First-principles data

## HfO<sub>2</sub> (space group #29), Sc-Ti pair (ScHf–TiHf)
PBE0 results
remark: the host may rearrange around Sc_Hf–Ti_Hf(+1); the host may rearrange around Sc_Hf(+1)
association energy (Sc<sub>Hf</sub> (q = +1) + Ti<sub>Hf</sub> (q = 0) → (Sc<sub>Hf</sub>–Ti<sub>Hf</sub>) (q = +1), energy released on pairing): 0.19 eV